Simulation summary

Compound  Symmetry  System  Method  Result
CoPt2Ni  Pmmm  +3% biaxial strain in the (100) plane  PBEsol  DOS within ~0.2 eV of E_F 1.199 states/eV per atom; average Fermi velocity 3.074 10⁵ m/s; spin polarization near the Fermi level -54.68 %; highest spin moment of any atom 1.939 μ_B; total energy per atom referenced to zero strain 32.48 meV atom⁻¹; mean biaxial stress (tension positive) 12.98 GPa
vanadyl trifluoride  No. 30  -  HSEsol  calculated minimum direct energy gap 3.505 eV
ordered Hf0.5Zr0.5O2  No. 115  P = 4 GPa  RPBE  calculated energy gap 4.36 eV
tin monocarbide  No. 186  uniaxially strained by +1.5% along [1-100]  PBEsol  volume 16.0 Å^3/atom